Calculated properties

Within HSE06 at r2SCAN's lattice, S on O's site next to Sn on Zn's site in wurtzite ZnO (P63mc) (charge +2, C3v symmetry, local vibrational mode: the highest of 2 found about its light atoms, mainly a stretch of Sn-S, in a phonon gap) (remark: its lab check passed, but had no case like this; further local modes may be missing) is found to have a harmonic frequency of 346 cm-1.
A free-standing 2.34 nm thick (001) film of TiSi2 (Fddd) (with a the shortest axis and c the longest, 11 atomic layers, 300 K, current along [1-10]) was studied in PBEsol on rescaled r2SCAN geometries (remark: not checked against measurements), where its ballistic conductance per unit width equals 12.6 G₀/nm, its ballistic conductance normalised to cross-sectional area equals 0.420 ×10¹⁵ S/m², its ballistic G/A as a fraction of the bulk value equals 0.672 and its σ/σ<sub>bulk</sub> (same constant τ) equals 0.450.
Within PBEsol, Sn migration by the vacancy mechanism in Mo (Im-3m) (path: the lowest for long-range travel, on Mo's site, paired with a vacancy of Mo) (remark: this method missed its lab check) is found to have a ΔP<sub>min</sub>, lowest principal value of the transition-state elastic dipole tensor less the orientational average of the ground-state one (P > 0 for expansion) of -3.6 eV, a middle eigenvalue of ΔP = P<sub>saddle</sub> − ⟨P<sub>ground</sub> state⟩, with ⟨ ⟩ the average over orientations (positive for lattice expansion) of 0.7 eV and a max. principal value of the migration dipole tensor, transition state minus orientational average of the ground state (> 0 for expansion) of 3.9 eV.
Within ωB97M-V//ωB97X-D3(BJ), gaseous AlCl3 (name: aluminium trichloride) is found to have a vertical ionization potential of 11.89 eV and a first adiabatic ionization energy of 11.39 eV.
S at the Rh/TaN coincidence phase boundary, (111) plane of Rh against the Ta-terminated (0001) plane of WC-type TaN (substituting for Rh 1.3 Å from the interface plane, one solute atom per 1.00 nm², matched at 16:13 surface cells, rotated by 13.9°, TaN strained by 1.5% and 1.5%) was studied in r²SCAN (remark: not checked against measurements; an idealized interface, with no sites tried inside the TaN), where its segregation energy from substitutional solution in bulk rhodium (negative when the solute is bound) equals -0.69 eV.
The etch step (*O)2SiF2 + HCOOH(g) → (*O)SiF2(OCHO) + *OH (HCOOH breaking the Si-O back bond) on silanol-terminated alpha-quartz SiO<sub>2</sub> (0001) surface, 9.7 OH nm⁻², all geminal (surface area of 1.44 nm² per cell) was studied in transition-state theory on ωB97M-V//r2SCAN+rVV10 (remark: r2SCAN+rVV10 missed its lab check on barriers), where its log10 of the gas-surface reaction rate per open site in s⁻¹ at 1 Torr and 25 °C, gas phase as the initial state equals -20.6, its log10 of the gas-surface reaction rate per open site in s⁻¹ at 1 Torr and 250 °C, gas phase as the initial state equals -12.0, its log10 of the gas-surface reaction rate per open site in s⁻¹ at 1 Torr and 600 °C, gas phase as the initial state equals -7.3, its base-10 logarithm of the forward rate constant in s⁻¹ at 25 °C, with the adsorbed state as the initial state equals -19.0, its base-10 logarithm of the forward rate constant in s⁻¹ at 250 °C, with the adsorbed state as the initial state equals -6.0 and its base-10 logarithm of the forward rate constant in s⁻¹ at 600 °C, with the adsorbed state as the initial state equals 0.9.
Within r²SCAN, an In atom (bonded to 6 O; 3.88 Å from the defect) at an O vacancy holding one H (charge -1; as H on metal; the missing O was bonded to 3 In and 1 Zn; nearest metals Zn at 1.8 Å, In at 2.2 Å, In at 2.7 Å, In at 2.8 Å and In at 3.4 Å) in amorphous mixed oxide of indium, gallium and zinc in the atomic proportions 2:1:1 (remark: not checked against measurements; a learned potential made the glass; it may ionize in a larger cell; metals trap two of the electrons, and in HSE06 such forms are almost never as stable as charge +1; without the cell's charged background, about 0.2 eV higher per unit of positive charge; with the core hole its sign may differ) is found to have an initial-state In 1s binding energy relative to the average for indium in the defect-free film of 0.33 eV and an initial-state In 1s core-level binding energy shift relative to the same atom in the defect-free structure of 0.11 eV.
the gas-phase reaction MoO2(iPr-amd)2 → MoO2(iPr-amd) + iPr-amd (iPr-amd: N,N'-diisopropylacetamidinato) was studied in ωB97M(2)//PBE0-D3(BJ) (remark: not checked against measurements), where its BDE at 298 K equals 307.7 kJ mol⁻¹.
Within PBE0-D3(BJ)//ωB97X-D3(BJ), the gas-phase dissociative ionization e⁻ + W(CO)3(PH3) → W(CO)3⁺ + PH3 + 2 e⁻ (remark: not checked against measurements) is found to have a thermodynamic threshold energy at 0 K of 9.74 eV.
A random distribution of H on the N sublattice of TaN (Fm-3m, no. 225) (defect-to-lattice-site ratio 2.9:100, corresponding to 6% of the nitrogen positions) was studied in PBEsol (remark: the perfect host distorts too; part may come from the host's own distortion), where its rms displacement u<sub>rms</sub> of atoms from their lattice sites equals 0.14 Å and its largest principal strain against the perfect crystal at equal volume (in any cell, uncertain by up to 2 points) equals 1.9 %.
Pca2₁ HfO<sub>2</sub> with 6.25% Ce on the cation sites (uniform switching through the tetragonal structure, (111) film, ε<sub>biax</sub> = +3%, one quasirandom Hf<sub>30</sub>Ce<sub>2</sub>O<sub>64</sub> cell) was studied in PBEsol (remark: not checked against measurements; the tetragonal structure is distorted), where its transition-state energy for polarization switching, relative to the initial polar state equals 27.3 meV per formula unit, its E<sub>reversed</sub> − E<sub>initial</sub> (dopants fixed in place) equals -5.7 meV per formula unit and its ½ΔP on switching, c-axis component equals 42.2 μC/cm².
Within r²SCAN, a Zn atom (bonded to 4 O; 2.79 Å from the defect) at interstitial H (charge +1; as a hydroxyl; nearest metals Zn at 2.5 Å, In at 2.6 Å, Ga at 2.6 Å, Zn at 2.6 Å and Zn at 2.8 Å) in low-density amorphous structure of InGaZnO<sub>4</sub> at 4.75 grams per cubic centimetre (remark: such values missed their lab check; a learned potential made the glass; includes a lasting rearrangement of the glass; the sign means little, as η is near 1) is found to have a QCC C_Q for Zn-67 of 34.8 MHz and an EFG tensor asymmetry of 0.96.
Within PBEsol at r2SCAN's lattice, a nearest-neighbor C<sub>O</sub>–N<sub>O</sub> pair in monoclinic HfO<sub>2</sub> (C1-symmetric defect at the 3-fold O site, q = +3) is found to have a C–N bond length at the defect of 1.191 Å.
An O atom (bonded to 3 In and 1 Zn; 3.91 Å from the defect) at interstitial H (charge +1; as a hydroxyl; nearest metals In at 2.5 Å, In at 2.5 Å, In at 3.0 Å, In at 3.0 Å and In at 3.0 Å) in amorphous mixed oxide of indium, gallium and zinc in the atomic proportions 5:1:3 was studied in HSE06 on r2SCAN geometries (remark: such values missed their lab check; a learned potential made the glass), where its ¹⁷O C_Q equals -1.40 MHz.
TiCl<sub>4</sub> on AlN(0001) with 0.75 F per top Al atom (molecular adsorption, coverage 1.00 nm⁻²) was studied in r2SCAN+rVV10 (remark: the slab has an unscreened polarization field; a bond of the surface opens), where its d<sub>min</sub>(Cl_ads-Al_surf) equals 2.29 Å, its d<sub>min</sub>(Ti_ads-F_surf) equals 2.02 Å and its maximum adsorption-induced Ti–Cl bond length change equals 0.375 Å.
Within LAK on r2SCAN geometries, a Ga atom (bonded to 4 O; 3.27 Å from the defect) at interstitial H (charge +1; as a hydroxyl; nearest metals Ga at 2.4 Å, In at 2.6 Å, In at 2.7 Å, In at 3.0 Å and Ga at 3.3 Å) in amorphous mixed oxide of indium, gallium and zinc in the atomic proportions 2:2:1 (remark: such values missed their lab check; a learned potential made the glass; includes a lasting rearrangement of the glass) is found to have a C_Q (e²qQ/h) of ⁷¹Ga of 14.5 MHz.